Calculations on NiIr2ScB in No. 123 with SevenNet-0 (machine-learned potential) (remark: without LO-TO splitting) yield a highest optical phonon frequency at Γ of 556 cm^-1.

Calculations on Sn2NbBa3O9 in No. 164 with r²SCAN (remark: without LO-TO splitting) yield a highest optical phonon frequency at Γ of 638 cm^-1.

With PBEsol, we obtain for Al2Ru4WTi in No. 123 (remark: without LO-TO splitting) a highest optical phonon frequency at Γ of 376 cm^-1.

With r²SCAN, we obtain for Al2PdF6 in No. 225 (keeping the PdTl2F6 lattice) (remark: without LO-TO splitting) a highest optical phonon frequency at Γ of 584 cm^-1.

Calculations on PNO2H6 in No. 12 with rVV10 (remark: without LO-TO splitting) yield a highest optical phonon frequency at Γ of 1978 cm^-1.

Calculations on SrMgAu2Si2 in P-3m1 with r²SCAN (remark: without LO-TO splitting) yield a highest optical phonon frequency at Γ of 275 cm^-1.

Calculations on Li2HgSiSe2Te2 in Fmm2 with HSE06 (remark: without LO-TO splitting) yield a highest optical phonon frequency at Γ of 413 cm^-1.

Calculations on Rh5Zn in P4/mmm (+1.6% biaxial strain in the (001) plane) with HSE06 (remark: without LO-TO splitting) yield a highest optical phonon frequency at Γ of 234 cm^-1.